Within PBEsol on r²SCAN geometries, In substituting for Os at the I2 intrinsic stacking fault on (0001) in osmium (Os) in P63/mmc (remark: not checked against measurements; the reference site may not be converged) is found to have a segregation energy at the site closest to the fault plane (negative = bound) of -0.934 eV.